compound & space group & system & method & remark & result \\
\hline
hafnium silicate & I4_1/amd & ruthenium incorporated on the hafnium sublattice (Ru_Hf) & DD-RSH-CAM & - & emission width at 300 K (hole capture at charge -2) 0.68 eV \\
amorphous SiO2 surface bearing 4.1 OH groups per nm² & - & reaction O-H* + Mo(PhEt)2 → O-Mo(PhEt)(PhEt·H)* (Mo(PhEt)2 = bis(ethylbenzene)molybdenum) at a full inhibitor layer of butylphosphonic acid (bound by BuPO3H2 + OH* → PC4H10O3* + H2O; 3.4 per nm²), less one molecule per cell,, in-plane cell area 1.45 nm² & r²SCAN+rVV10 & not checked against measurements; a spectator ligand has slipped on or left its metal; one patch of a glass that a learned potential made; the slab has a lower form & reaction energy (from the separated reactants to the adsorbed products) 0.12 eV \\